r2SCAN run on tetragonal Ba2Ga3Al5 (space group P-4m2) finished: bulk modulus = 55 GPa
r2SCAN run on monoclinic Ba2Ir2Al3 (space group C2/m) finished: bulk modulus = 74 GPa
r2SCAN run on La2Ir4ZnP3 (space group P-4m2) finished: bulk modulus = 181 GPa
r2SCAN run on orthorhombic Y2InSn (space group Amm2) finished: bulk modulus = 67 GPa